Simulation summary

compound; space group; case; functional; result
Bi2Sb4Se2Te7; C2/m, #12; +2.4% uniaxial strain along [010], other dimensions held; LDA; "E_strain 4.652 meV atom⁻¹; uniaxial stress (+ tensile, − compressive) 1.973 GPa"
cubic perovskite BaTiO3; -; +2% uniaxial strain along [111]; PBE; "E_strain 4.403 meV atom⁻¹; uniaxial stress (+ tensile, − compressive) 5.552 GPa"
sillimanite (Al2SiO5); Pnma, #62; +1% uniaxial strain along [001]; rigid-ion Morse (force field); "E_strain 0.782 meV atom⁻¹; uniaxial stress (+ tensile, − compressive) 2.515 GPa"
ZnSnO3; R3c; +2% biaxial strain in the (0001) plane; PET-OMAD-S (machine-learned potential); "E_strain 8.829 meV atom⁻¹; half-trace of the in-plane stress tensor (compression negative) 6.223 GPa"
sphalerite-type CdSe; -; +2.25% shear strain between [001] and [110]; Stillinger-Weber (force field); "E_strain 1.569 meV atom⁻¹; shear stress 0.801 GPa"
ScMg2Se3F; P-6m2, #187; -3% biaxial strain in the (0001) plane; PBEsol; "E_strain 20.29 meV atom⁻¹; half-trace of the in-plane stress tensor (compression negative) -6.191 GPa"
MgZnSe2; P3m1, #156; +0.8% biaxial strain in the (0001) plane; PBE; "E_strain 0.834 meV atom⁻¹; half-trace of the in-plane stress tensor (compression negative) 0.727 GPa"
BaFe2S3; Cmcm, #63; +3% shear strain between [100] and [001]; CHGNet 0.3.0 (machine-learned potential); "E_strain 0.690 meV atom⁻¹; shear stress 0.356 GPa"
WMo; Cmme; +3% biaxial strain in the (100) plane; EAM (force field); "E_strain 45.10 meV atom⁻¹; half-trace of the in-plane stress tensor (compression negative) 14.59 GPa"
AuCuSn2; P-6m2, #187; -1% uniaxial strain along [1-100]; PET-OMat-S (machine-learned potential); "E_strain 0.337 meV atom⁻¹; uniaxial stress (+ tensile, − compressive) -0.489 GPa"
Mn2HgCd; Fm-3m, #225; +2.4% uniaxial strain along [111]; PET-OMat-S (machine-learned potential); "E_strain 3.880 meV atom⁻¹; uniaxial stress (+ tensile, − compressive) 2.742 GPa"
Cu6GaSn; Pmm2, #25; -0.8% biaxial strain in the (001) plane; PET-OMAD-S (machine-learned potential); "E_strain 0.793 meV atom⁻¹; half-trace of the in-plane stress tensor (compression negative) -1.258 GPa"